Simulation summary

Formula, Space group, Case, Theory, Remark, Result
an extra Ta atom in amorphous Si3N4, -, mean over cells' lowest sites, PBEsol on r2SCAN geometries, not checked against measurements; a learned potential made the glass; the guest binds to a flaw of the glass in some cells; charge or spin leaves the guest in some cells; this method may prefer other sites, trap level E_t − E_v (1+/0) 1.84 eV
ferroelectric lithium niobate, R3c, interstitial silver atom, HSE, a lower state may be missing; a less sure level; less sure for a partly filled d or f shell; a charge may not be stable; the host's gap is unsure; the guest may have taken a host atom's site; this method missed its lab check, trap level E_t − E_v (4+/3+) 1.00 eV; trap depth E_c − E_t (4+/3+) 4.13 eV; trap level E_t − E_v (3+/2+) 1.49 eV; trap depth E_c − E_t (3+/2+) 3.64 eV; trap level E_t − E_v (2+/1+) 1.72 eV; trap depth E_c − E_t (2+/1+) 3.41 eV
monoclinic gallium(III) oxide, -, "lithium–iron complex (Li_i–Fe_Ga), energetically preferred configuration in each charge state", r²SCAN, not checked against measurements, trap level E_t − E_v (1+/0) 2.49 eV; ∂(ε(+1/0) − E_VBM)/∂P 12 meV/GPa; rate of change with pressure of E_C − E_T for the (+1/0) level 33 meV/GPa
rhombohedral LAO, -, "copper-for-aluminum substitution, net spin moment: 1 μB for charge +1, 2 μB for charge 0", HSE, -, trap level E_t − E_v (1+/0) 0.18 eV; trap depth E_c − E_t (1+/0) 5.29 eV
YAl3N4, Cm, "gold-for-aluminum substitution, ordered alloy, Wyckoff position 2a, coordinated by 4 N at an average distance of 1.96 Å", G0W0@r2SCAN + r2SCAN relaxation energies, "spin-orbit coupling matters here, and is left out; less sure for a partly filled d or f shell; a charge may not be stable; an unsure finite-size correction; the carriers may be the host's own; the host's gap may be too narrow; not converged with the cell's size; not checked against measurements", trap level E_t − E_v (4+/3+) 0.23 eV
rutile tin dioxide, P42/mnm, "zinc–nitrogen complex (Zn_Sn–N_O), energetically preferred configuration in each charge state", HSE, not checked against measurements, trap level E_t − E_v (2+/0) 2.23 eV; ∂(ε(+2/0) − E_VBM)/∂P -9 meV/GPa; rate of change with pressure of E_C − E_T for the (+2/0) level 64 meV/GPa
InAl3As4, P-43m, "Be on Al's site, an ordered alloy", DD-RSH-CAM + a hydrogenic model with r2SCAN's band mass, this method missed its lab check, trap level E_t − E_v (0/1−) 0.09 eV; trap depth E_c − E_t (0/1−) 2.17 eV
ordered Ga0.875Al0.125As, F-43m, "platinum-for-aluminum substitution, atomically ordered alloy", HSE, "spin-orbit coupling matters here, and is left out; less sure for a partly filled d or f shell; a charge may not be stable", trap level E_t − E_v (1−/2−) 1.30 eV; trap depth E_c − E_t (1−/2−) 0.19 eV
Al_W–V_Se complex in free-standing monolayer 2H-WSe2, -, -, HSE, such values missed their lab check, trap level E_t − E_v (0/1−) 1.07 eV; trap depth E_c − E_t (0/1−) 1.01 eV; (0/-1) charge transition level relative to the vacuum level -4.41 eV; trap level E_t − E_v (1−/2−) 2.18 eV; trap depth E_c − E_t (1−/2−) -0.10 eV; (-1/-2) charge transition level relative to the vacuum level -3.30 eV
baddeleyite (zirconium dioxide), -, indium-for-zirconium substitution, HSE, the host's gap may be too narrow; not checked against measurements, trap level E_t − E_v (1+/1−) 0.95 eV; trap depth E_c − E_t (1+/1−) 4.33 eV
monoclinic hafnia, -, "hydrogen–titanium complex (H_i–Ti_Hf), spin magnetic moments of 1 and 0 μB in charge states 0 and -1, respectively, metastable in charge state 0", DD-r2SCAN, one charge is never the lowest (negative U), trap level E_t − E_v (0/1−) 4.91 eV; trap depth E_c − E_t (0/1−) 1.67 eV
cubic Sc2O3, Ia-3, interstitial Ti, DD-RSH-CAM, a lower state may be missing; less sure for a partly filled d or f shell; the host's gap may be too wide; this method missed its lab check, trap level E_t − E_v (4+/3+) 3.13 eV; trap depth E_c − E_t (4+/3+) 4.15 eV; trap level E_t − E_v (3+/2+) 3.97 eV; trap depth E_c − E_t (3+/2+) 3.31 eV; trap level E_t − E_v (2+/1+) 5.39 eV; trap depth E_c − E_t (2+/1+) 1.89 eV
ordered In0.25Al0.75P, P-43m, "zirconium-for-aluminum substitution, atomically ordered alloy", r2SCAN with HSE06 band edges + a polaron self-interaction correction, less sure for a partly filled d or f shell; the host's gap may be too narrow; this method missed its lab check, trap level E_t − E_v (1+/0) 1.58 eV; trap depth E_c − E_t (1+/0) 0.82 eV
ordered Ga0.5Al0.5Sb, P-4m2, "molybdenum-for-gallium substitution, atomically ordered alloy", DD-RSH-CAM, "spin-orbit coupling matters here, and is left out; less sure for a partly filled d or f shell", trap level E_t − E_v (1+/0) 0.44 eV; trap depth E_c − E_t (1+/0) 0.72 eV; trap level E_t − E_v (0/1−) 0.84 eV; trap depth E_c − E_t (0/1−) 0.32 eV
Zn2SnO4, P4122, Ba on Sn's site, DD-RSH-CAM, the carriers may be the host's own; a charge may not be stable; the host's gap may be too wide, trap level E_t − E_v (4+/3+) 1.10 eV; trap depth E_c − E_t (4+/3+) 3.68 eV; trap level E_t − E_v (3+/2+) 1.58 eV; trap depth E_c − E_t (3+/2+) 3.20 eV; trap level E_t − E_v (2+/0) 1.93 eV; trap depth E_c − E_t (2+/0) 2.84 eV
zinc-blende GaAs, F-43m, "interstitial W, net spin 3 μB at charge +3 and 2 μB at charge +2", r²SCAN, one charge would lose its carrier to a band; this method missed its lab check, trap level E_t − E_v (3+/2+) -0.15 eV; trap depth E_c − E_t (3+/2+) 1.11 eV
ordered Mg0.5Zn0.5Se, P-4m2, "rhodium-for-zinc substitution, atomically ordered alloy", r2SCAN+rVV10 with HSE06 band edges, less sure for a partly filled d or f shell; the host's gap may be too narrow, trap level E_t − E_v (1+/0) 0.71 eV; trap depth E_c − E_t (1+/0) 2.23 eV; trap level E_t − E_v (0/1−) 2.25 eV; trap depth E_c − E_t (0/1−) 0.70 eV
diamond cubic Si, Fd-3m, "Sb on Si's site next to Zn on Si's site, net spin 1 μB at charge 0 and 0 μB at charge -1", HSE, -, trap level E_t − E_v (0/1−) 0.30 eV; trap depth E_c − E_t (0/1−) 0.84 eV
silicon carbodiimide nitride, Aea2, tungsten-for-silicon substitution, HSE, "spin-orbit coupling matters here, and is left out; less sure for a partly filled d or f shell; the host's gap may be too narrow", trap level E_t − E_v (2+/1+) 1.34 eV; trap depth E_c − E_t (2+/1+) 4.45 eV; trap level E_t − E_v (1+/0) 2.66 eV; trap depth E_c − E_t (1+/0) 3.12 eV
wurtzite aluminum nitride, P63mc, "aluminum-on-nitrogen antisite defect, net spin moment: 2 μB for charge 0, 1 μB for charge -1", HISS, this method missed its lab check, trap level E_t − E_v (0/1−) 4.57 eV; trap depth E_c − E_t (0/1−) 2.04 eV
cubic yttria, -, "bismuth-for-yttrium substitution, Y site in a shell of 6 O, mean radius 2.28 Å, charge states +1 and 0 with net moments of 1 μB and 0 μB respectively", HSE, one charge is never the lowest (negative U), trap level E_t − E_v (1+/0) 1.65 eV; trap depth E_c − E_t (1+/0) 4.01 eV
4H-silicon carbide, P63mc, "vacancy–phosphorus complex (Vac_C–P_Si), Si at the h site, C at the k site, total moment 0 μB for q = +3 and 1 μB for q = +2, metastable geometry for q = +2", HISS, the pair isn't bound at some charges; this method missed its lab check, trap level E_t − E_v (3+/2+) 0.97 eV; trap depth E_c − E_t (3+/2+) 2.71 eV
an extra Pt atom in organosilicate glass (SiCOH) with CH2 as a quarter of its bridges, -, mean over cells' lowest sites, PBEsol on r2SCAN geometries, not checked against measurements; the glass is a bond-switching model, trap level E_t − E_v (2+/1+) 0.24 eV; trap level E_t − E_v (1+/0) 0.57 eV; trap level E_t − E_v (0/1−) 4.31 eV
ordered ZnSe0.25S0.75, P-43m, "iodine-for-sulfur substitution, atomically ordered alloy", r2SCAN with HSE06 band edges + a hydrogenic model with r2SCAN's band mass, the host's gap may be too narrow; this method missed its lab check, trap level E_t − E_v (1+/0) 3.00 eV; trap depth E_c − E_t (1+/0) 0.03 eV